monoclinic ZrO2 in P21/c, Cr on Zr's site, net spin 2 μB at charge 0 and 3 μB at charge -1 by DD-r2SCAN (remark: the host also self-traps holes; such values missed their lab check) => vertical emission energy if radiative (hole capture at charge -1) 0.56 eV, vertical photoionization energy (hole release from charge 0) 3.01 eV
O_i point defect near the interface of a-SiO₂ on a-InGaZnO₄, z = 1.6 Å into a-SiO₂ (z = 0 at interface 2), nearest bonded atoms 2 O at q = +2 and 2 Si at q = -2 by TASK (remark: one site in one model; one charge is only metastable; not converged with the cell's size; its depth differs with its charge; the same calculation in HSE06 missed its lab check) => transition level above valence band of amorphous InGaZnO4 (+1/0) -1.32 eV
the reaction Ti(CH3)(Cp)* → Ti(CH3)* + (Cp)* on Si-terminated C49-TiSi2(021) (axes a < c < b) by optB88-vdW//rev-vdW-DF2 (remark: this method puts whole depositions too far uphill) => reaction energy (each species adsorbed separately) 1.06 eV
TaN in Fm3̄m, random distribution of O on the N sublattice, c = 2.9/100 per lattice site, or 6% relative to N sites only by DFT (PBEsol) (remark: the perfect host distorts too) => shortest distance from O to the nearest O 2.62 Å, shortest distance from O to the nearest N 2.60 Å, shortest distance from O to the nearest Ta 2.04 Å, shortest distance from N to the nearest N 2.77 Å, shortest distance from N to the nearest Ta 2.06 Å, shortest distance from Ta to the nearest Ta 2.68 Å
ZnInGaO₄ in R3m, B_In defect by HSE06 hybrid DFT (remark: this charge state isn't settled) => distance from the B atom to its nearest neighbour, O (charge +3) 1.48 Å, displacement of the B atom from the lattice site (charge +3) 0.76 Å
defect complex V_O + 2 H near the heterointerface of an amorphous Al₂O₃ film on amorphous SiO₂, d_int = 1.2 Å (in a-Al₂O₃, from interface #1) by r2SCAN meta-GGA (remark: one site in one model; a nearby site is lower; a lower state of another sort isn't counted; includes a wider rearrangement of the stack; a lower structure may be missing; not checked against measurements) => binding energy (positive if bound) relative to 2 separate atoms of interstitial H 2.1 Å into the amorphous Al2O3 (Fermi level at mid-gap of amorphous Al2O3) 1.67 eV
interstitial F atom beneath the CoSi₂(111) surface with Si termination, weakest-bound F at 10.1 atoms/nm² (5/cell), most stable site at 2.58–5.16 Å depth, others still adsorbed by rev-vdW-DF2 => height of F above the clean surface's top atoms -3.37 Å, distance from F to the nearest Si 1.82 Å, distance from F to the nearest Co 1.97 Å, distance from F to the nearest other F of the layer 5.10 Å, Bader charge of F -0.95 e
4-atom ruthenium cluster on the (111) surface of iridium, most stable configuration found, no reaction with the surface by r2SCAN+rVV10 (remark: this method missed its lab check) => binding energy per atom against isolated adatoms (positive if bound) 0.50 eV, energy to detach one atom as an isolated adatom 0.74 eV, energy per atom relative to the bulk metal 1.22 eV, binding energy per atom against free atoms (positive if bound) 5.45 eV, energy to split into adsorbed clusters of 2 and 2 atoms 1.37 eV
Co interstitial impurity inside a free-standing octahedral (1T) SnS₂ monolayer by r2SCAN+rVV10 + SOC (remark: the same atoms are lower as another defect; a charge between them is left out, and may be lower; such values missed their lab check) => transition level above valence band (+2/0) 0.61 eV, transition level below conduction band (+2/0) 1.35 eV, transition level relative to the vacuum level (+2/0) -6.50 eV
gaseous RhF4⁺, singlet, cation of: rhodium tetrafluoride by ωB97X-D3(BJ) (remark: a ground state's spin is unsure) => Hirshfeld charge on the Rh atom 1.22 e, Hirshfeld charge on each F atom -0.05 e
Si(100)-(2×1), with one Cl on each dimer atom, etch step (*Si)2SiCl2 → the surface without it + SiCl2(g) (SiCl2 leaving; once the site has reacted with 1 Cl2), 1.18 nm² cell by transition-state theory on rev-vdW-DF2//r2SCAN+rVV10 (remark: r2SCAN+rVV10 missed its lab check on barriers; includes the strain of a crowded layer; the products lie above the transition state) => log10 of the rate constant of crossing the barrier in s⁻¹ (25 °C) -3.9, log10 of the rate constant of crossing the barrier in s⁻¹ (250 °C) 3.9, log10 of the rate constant of crossing the barrier in s⁻¹ (600 °C) 8.1
zinc-blende GeSi, Ta_Ge defect by r2SCAN with HSE06 band edges => zero phonon line (hole capture at charge -1) 0.55 eV, relaxation energy (hole capture at charge -1) 0.08 eV, emission width at 300 K (hole capture at charge -1) 0.15 eV